Crystal  Symmetry  System  Theory  Remark  Result
Ti-doped polar orthorhombic ZrO2 (Pca2₁) with Ti on 12.5% of cation sites  -  (001) film at 0% biaxial strain, one quasi-random Zr28Ti4O64 cell, single domain, axis 1 the long one and 3 along the polarization as counted from fluorite  DFT-LDA  not checked against measurements  clamped-film piezoelectric coefficient d33,f along the film normal -6.28 pm/V
a-Si3N4 with 4.3 NH2/nm² and 4.3 NH/nm²  -  reaction [C2H3O2]* + Hf(MeCp)2Me2 → Me* + [C2H3O2]Hf(MeCp)2Me (Hf(MeCp)2Me2 = dimethylbis(methylcyclopentadienyl)hafnium) at a full inhibitor layer of acetic acid (bound by AcOH + NH2* → C2H3O2* + NH3; 4.3 per nm²), 1.16 nm² cell  r2SCAN+rVV10  not checked against measurements; its edge-sharing tetrahedra may be unusually reactive; one patch of a glass that a learned potential made; the slab has a lower form  reaction energy to the adsorbed products, relative to the separated reactants -1.62 eV; overall reaction energy, separated reactants to separated products -0.69 eV
bare W(110) against amorphous Si3N4 having 4.3 NH2 and 4.3 NH sites per nm²  -  initial uptake of tris(dimethylamino)silane with no inhibitor, precursor at 10 Pa  transition-state theory on optB88-vdW//r2SCAN+rVV10 (no better than guessing on published processes)  r2SCAN+rVV10 missed its lab check on sticking probabilities; first steps on ideal surfaces, not a film's selectivity; one patch of a glass that a learned potential made; the reference surface relaxed to a lower form; the slab has a lower form; this approach missed its lab check on selectivity; uptake on W(110) may be too high  log10 of the uptake rate ratio of W(110) to Si3N4 at 150 °C 10.6; log10 of the uptake rate ratio of W(110) to Si3N4 at 250 °C 9.9; log10 of the uptake rate ratio of W(110) to Si3N4 at 350 °C 9.3
hydrogen interstitial close to the amorphous Al2O3/amorphous InGa3Zn2O8 interface  -  1.3 Å into the amorphous InGa3Zn2O8 from interface 2, bonded to 1 O at charge +1, bonded to 1 Ga + 1 In at charge -1, Fermi level at the VBM of amorphous InGa3Zn2O8, against H2 molecules  hybrid DFT (HSE06)  one site in one model; not checked against measurements  formation energy (q = +1) -3.18 eV; formation energy (q = 0) 2.45 eV
acetic acid adsorbed on hydroxylated monoclinic ZrO2(-111), with 4.5 bridging OH per nm²  -  coverage 0.75 per nm², intact  r2SCAN+rVV10  at best metastable, as a reacted form is lower in r2SCAN+rVV10; a bond of the surface opens  deformation energy of the substrate 0.55 eV; adsorbate contribution to the deformation energy 0.53 eV; E_int between the deformed adsorbate and surface -2.62 eV; non-local van der Waals contribution to the adsorption energy -0.25 eV
isolated Sb atom on substrate-free 1H-MoS2 single layer with a through-thickness S divacancy, one S atom missing from each face at the same lateral site  -  -  r2SCAN+rVV10  this method missed its lab check  binding strength at the deepest site, measured from the isolated atom (positive if bound) 2.89 eV; transition-state energy for penetration relative to the free atom 0.68 eV; energy change on moving one Sb atom from the bulk to its most stable site -0.10 eV; saddle-point energy for Sb permeation through the sheet, relative to bulk Sb 3.47 eV; most favourable site energy, adatom on the perfect sheet taken as zero -2.61 eV; energy relative to an adatom on the pristine sheet at the transition state for passing through 0.96 eV
monoclinic HfO2  P2_1/c  La_Hf–H_i center, charge +1, spin 1/2, about C1 symmetry, nucleus: O with 2 Hf at 2.05 to 2.10 Å, 1 O at 2.09 Å and 1 La at 2.34 Å, with the most spin  hybrid DFT (HSE06)  -  smallest-magnitude principal value of the ¹⁷O hyperfine tensor 21.0 MHz; ¹⁷O principal hyperfine coupling constant (middle by magnitude) 22.5 MHz; principal component of A(¹⁷O) with the largest absolute value -219 MHz; core-polarization contribution to the ¹⁷O isotropic hyperfine coupling constant 68.9 MHz
the gas-phase dissociative ionization e⁻ + GaMe2Et → GaMe2 + C2H5⁺ + 2 e⁻  -  -  r2SCAN-D4//ωB97X-D3(BJ)  not checked against measurements  reaction threshold energy from thermochemistry at 0 K 11.03 eV
the reaction Al(N(CH3)2)2(Cp)* → Al(N(CH3)2)(Cp)* + N(CH3)2* on Al/Sc-terminated Al3Sc(111)  -  -  harmonic transition-state theory on optB88-vdW//rev-vdW-DF2  the same calculation in rev-vdW-DF2 missed its lab check on barriers  log10 of the forward rate constant in s⁻¹ at 200 °C 7.0; log10 of the forward rate constant in s⁻¹ at 300 °C 8.1; log10 of the forward rate constant in s⁻¹ at 400 °C 8.9; log10 of the reverse rate constant in s⁻¹ at 300 °C, per site at unit coverages 6.3; common logarithm of the reaction probability per molecule striking the surface from the gas at 300 °C 0.0
amorphous phase of In-Ga-Zn-O with 10:1:1 cation stoichiometry  -  Zn atom (neighbours O at 1.91, 1.93, 2.00 and 2.06 Å; nearest metal In at 2.84 Å), defect-free, quenched sample 3  HSE06 ΔSCF on r2SCAN geometries  not checked against measurements; a learned potential made the glass  Zn 2p binding energy relative to the average for zinc in the defect-free film 0.43 eV
O2Si  P3_121  α-quartz structure, in tension along [2-1-10], other stresses relaxed  DFT (r2SCAN)  not checked against measurements; approximate; only a few wavevectors were tested  Cauchy stress at the first lattice instability (soft-phonon type) 44.5 GPa; nominal tensile strain at the onset of instability 32.5 %
Hf substituting for Zr at a (011)-oriented head-to-tail 90° domain wall in ferroelectric orthorhombic Hf0.5Zr0.5O2 (Pca21)  -  a twin that exchanges b and c, by the operation (a,c,b), cations ordered in planes that alternate along a, charge 0, defect at (0.5, 0.5, 0) of the non-polar parent's cell, one defect per 75 Å² of wall  r2SCAN on r2SCAN+rVV10 geometries  not checked against measurements  defect binding energy at the domain wall, where positive values favor binding -0.003 eV; magnitude of the defect energy difference between the two domains 0.000 eV